Q: What does HSEsol give for GaSi4C4N (space group R3m)?
A: The calculated minimum vertical gap between the valence and conduction bands is 4.22 eV, the density ρ is 3.92 g/cc and the energy relative to competing phases is 37 meV per atom.